Task: estimate the PET-MAD-S 1.6+D3(BJ) (machine-learned potential) result for monoclinic Fr₂CsK₃Cl₆ (space group No. 12).
Answer: heat of formation -2.3 eV atom⁻¹

Task: estimate the AM05 result for rhombohedral Rb₂CdSnBr₆ (space group No. 146).
Answer: heat of formation -1.4 eV atom⁻¹

Q: What does GAM give for rhombohedral InTi₂AlSb₄ (space group No. 160)?
A: The heat of formation is 0.3 eV atom⁻¹.

Task: estimate the mBEEF result for orthorhombic VWRhNi (space group No. 47).
Answer: heat of formation -0.2 eV atom⁻¹

Q: What does LDA give for HfPdAgAl (space group F-43m)?
A: The heat of formation is -0.5 eV atom⁻¹.

Task: estimate the PET-OMAD-S (machine-learned potential) result for monoclinic Zn₇Se₄S₂Te (space group No. 8).
Answer: heat of formation -0.7 eV atom⁻¹

Q: What does HSE06 give for tetragonal ZrIrPtZn (space group No. 119)?
A: The heat of formation is -1.0 eV atom⁻¹.

Q: What does SevenNet-0 (machine-learned potential) give for tetragonal Cu₂GaBO₄ (space group No. 82)?
A: The heat of formation is -1.4 eV atom⁻¹.

Q: What does PBEsol give for orthorhombic LaCuGa (space group No. 44)?
A: The heat of formation is -0.5 eV atom⁻¹.

Task: estimate the r²SCAN result for Sr4MgTe5 (space group R-3m).
Answer: heat of formation -1.8 eV atom⁻¹

Q: What does r²SCAN give for tetragonal BaSrCaRuO₆ (space group No. 82)?
A: The heat of formation is -2.4 eV atom⁻¹.

Q: What does HSE06 give for tetragonal ZrTiSi (space group No. 129) (remark: doubtful: it includes the strain energy of another functional's geometry)?
A: The heat of formation is -0.8 eV atom⁻¹.